α-SnO [P4/nmm], In substituting for Sn, 1 in 16 by optB88-vdW (remark: doubtful: it includes the strain energy of another functional's geometry) -> energy of substitution 0.53 eV
Hf2Sn3S7Se3 [P3m1] by GGA-PBE (remark: doubtful: it includes the strain energy of another functional's geometry) -> formation enthalpy -0.81 eV/atom
GaAl$_2$PAs$_2$ [Cm, #8] by r²SCAN -> unit-cell parameter a 13.14 Å, lattice parameter b 3.965 Å, unit cell dimension c 5.603 Å, D$_{calc}$ 3.828 g/cm^3, mean nearest-neighbor separation 2.400 Å, average distance from As to its 4 nearest neighbors 2.451 Å
LiPbOI(010) slab [C2/m, #12], 8.1 Å thick by GGA-PBE -> calculated E$_g$ 2.70 eV
Zn$_2$TeSe [Cm, #8] by GGA-PBEsol -> average distance from Te to its 4 nearest neighbors 2.608 Å
Ni$_3$Au$_2$Ag$_3$Sn$_4$ [P2/m, #10] by BLYP -> electronic DOS in a window of about ±0.4 eV centered on the Fermi energy 0.486 states/eV per atom
W$_2$GeSi$_3$ [Amm2, #38] by GGA-PBE -> bulk modulus K 206 GPa
4H-SnS$_2$ [P6$_3$mc, #186], atomically thin sheet, 1L by PBE+D3 -> ionization potential (IP) 7.09 eV; vs observed: SnS2 (P-3m1): ionisation energy 6.44 eV (single crystal, 300 K, slight surface contamination, possible band bending, XPS)